LAK + Boltzmann transport with a constant mean free path run on Hf2Al [I4/mcm], r2SCAN structure (remark: the same calculation in r2SCAN missed its lab check; so anisotropic that a polycrystal's value can lie far from the mean) finished: ordinary Hall coefficient for B ∥ a and ωcτ ≪ 1 at 295 K (RH < 0 for electrons) = 0.281 ×10⁻¹⁰ m³/C, initial slope dρ_H/dB of the ordinary Hall resistivity at 295 K for B ∥ c (negative if electron-like) = 5.29 ×10⁻¹⁰ m³/C, directionally averaged low-field Hall coefficient R0 at T = 295 K = 1.95 ×10⁻¹⁰ m³/C
HSE06 + Boltzmann transport with a constant mean free path run on beta-molybdenum monoboride [Cmcm, No. 63], r2SCAN structure, axes c < a < b (remark: the same calculation in r2SCAN missed its lab check) finished: ordinary Hall coefficient for B ∥ a and ωcτ ≪ 1 at 295 K (RH < 0 for electrons) = -0.481 ×10⁻¹⁰ m³/C, 295 K ordinary Hall coeff. (low field, B along b, − for electrons, + for holes) = -0.555 ×10⁻¹⁰ m³/C, initial slope dρ_H/dB of the ordinary Hall resistivity at 295 K for B ∥ c (negative if electron-like) = -1.15 ×10⁻¹⁰ m³/C, directionally averaged low-field Hall coefficient R0 at T = 295 K = -0.727 ×10⁻¹⁰ m³/C
PBEsol + Boltzmann transport with a constant mean free path run on orthorhombic Rh2Sb [Pnma, No. 62], r2SCAN structure, axes b < a < c (remark: the same calculation in r2SCAN missed its lab check) finished: ordinary Hall coefficient for B ∥ a and ωcτ ≪ 1 at 295 K (RH < 0 for electrons) = -0.249 ×10⁻¹⁰ m³/C, 295 K ordinary Hall coeff. (low field, B along b, − for electrons, + for holes) = 10.3 ×10⁻¹⁰ m³/C, initial slope dρ_H/dB of the ordinary Hall resistivity at 295 K for B ∥ c (negative if electron-like) = 3.29 ×10⁻¹⁰ m³/C, directionally averaged low-field Hall coefficient R0 at T = 295 K = 4.46 ×10⁻¹⁰ m³/C
r²SCAN + Boltzmann transport with electron-phonon scattering run on D019 MoIr3 (remark: this method missed its lab check on Hall coefficients for a constant mean free path) finished: ordinary Hall coefficient for B ∥ a and ωcτ ≪ 1 at 295 K (RH < 0 for electrons) = 3.82 ×10⁻¹⁰ m³/C, initial slope dρ_H/dB of the ordinary Hall resistivity at 295 K for B ∥ c (negative if electron-like) = 5.31 ×10⁻¹⁰ m³/C, directionally averaged low-field Hall coefficient R0 at T = 295 K = 4.32 ×10⁻¹⁰ m³/C, μ_Hall (295 K, e-ph scattering only, from direction-averaged quantities) = 29 cm² V⁻¹ s⁻¹
HSE06 + Boltzmann transport with a constant mean free path run on hexagonal LaMgCu2 [P6_3/mmc, No. 194], r2SCAN structure (remark: the same calculation in r2SCAN missed its lab check; so anisotropic that a polycrystal's value can lie far from the mean) finished: ordinary Hall coefficient for B ∥ a and ωcτ ≪ 1 at 295 K (RH < 0 for electrons) = 2.37 ×10⁻¹⁰ m³/C, initial slope dρ_H/dB of the ordinary Hall resistivity at 295 K for B ∥ c (negative if electron-like) = -0.670 ×10⁻¹⁰ m³/C, directionally averaged low-field Hall coefficient R0 at T = 295 K = 1.36 ×10⁻¹⁰ m³/C
LAK + Boltzmann transport with a constant mean free path run on hexagonal Li5Ni3N3 [P-62m, No. 189], r2SCAN structure (remark: the same calculation in r2SCAN missed its lab check; a component's sign depends on the scattering that is assumed; so anisotropic that a polycrystal's value can lie far from the mean; numerically unsure, as it hardly conducts in one direction) finished: ordinary Hall coefficient for B ∥ a and ωcτ ≪ 1 at 295 K (RH < 0 for electrons) = 0.087 ×10⁻¹⁰ m³/C, initial slope dρ_H/dB of the ordinary Hall resistivity at 295 K for B ∥ c (negative if electron-like) = -16.1 ×10⁻¹⁰ m³/C, directionally averaged low-field Hall coefficient R0 at T = 295 K = -5.29 ×10⁻¹⁰ m³/C
r²SCAN+SOC + Boltzmann transport with a constant relaxation time run on Na2CdPb [F-43m], r2SCAN structure (remark: the same calculation in r2SCAN missed its lab check on Hall coefficients for a constant mean free path) finished: 295 K ordinary Hall coeff. (low field, − for electrons, + for holes) = -65.2 ×10⁻¹⁰ m³/C
LAK + Boltzmann transport with a constant relaxation time run on cubic nickel triphosphide (NiP3) [Im-3, No. 204], r2SCAN structure (remark: the same calculation in r2SCAN missed its lab check on Hall coefficients for a constant mean free path) finished: 295 K ordinary Hall coeff. (low field, − for electrons, + for holes) = 3.11 ×10⁻¹⁰ m³/C